Calculated properties

Within r2SCAN+rVV10, Tl_Fr^{×} in FrTl2Cl3 (space group I4/mmm) (30-atom supercell, referenced to the pure elements) is found to have a defect formation energy of 1.9 eV.
A neutral Zr-on-Hf antisite in HfZrSnN (space group P-6m2) (32-atom cell, from the pure elements) was studied in HSE06 (remark: doubtful: it includes the strain energy of another functional's geometry), where its defect formation energy equals -0.3 eV.
Within HSE06, V_N^{×} (next to 2 B) in Al2B4N3P3 (space group C222) (48-atom supercell, referenced to the pure elements) (remark: doubtful: it includes the strain energy of another functional's geometry) is found to have a defect formation energy of 3.9 eV.
La_i^{×} in LaAu6Si2 (space group P4/mmm) (36-atom supercell, referenced to the pure elements) was studied in r2SCAN+D4 (remark: doubtful: it includes the strain energy of another functional's geometry), where its defect formation energy equals 1.6 eV.